| compound | case | method | remark | result |
|---|---|---|---|---|
| SiO2 (amorphous, 4.1 surface OH per nm²) | C atom (in C12H33HfN4; bonded to 3 H and N; C-N 1.48 Å) of reacted Hf(NEtMe)4 (turned into C12H33HfN4 (with H from the slab, on O)), coverage 0.69 per nm² | HSE06 ΔSCF on r2SCAN+rVV10 geometries | not checked against measurements; one small patch, and a learned potential made the glass; the surface is metastable, as it has a lower form; other products may be lower | core-level C 1s binding-energy shift relative to C bonded to 3 H and N in gaseous Hf(NEtMe)4, a mean over 4 such atoms -0.12 eV |
| aminated monoclinic HfO2(001), with 3.8 bridging NH2 and 3.8 bridging OH per nm² | C atom (bonded to 3 H and C; C-C 1.48 Å) of intact adsorbed acetylacetone (enol), coverage 0.95 per nm² | r2SCAN ΔSCF on r2SCAN+rVV10 geometries | not checked against measurements; the surface is metastable, as it has a lower form; at best metastable, as a reacted form is lower | carbon 1s core-electron binding energy shift (ΔCEBE) relative to the C site bonded to 3 H and one C in gaseous H(acac), 1.49 Å from its non-hydrogen neighbor -0.18 eV; initial-state part of the C 1s shift (relative to C bonded to 3 H and C in gaseous Hacac, 1.49 Å from its heavy neighbour) 0.72 eV; final-state (screening) part of the C 1s shift (relative to C bonded to 3 H and C in gaseous Hacac, 1.49 Å from its heavy neighbour) -0.90 eV |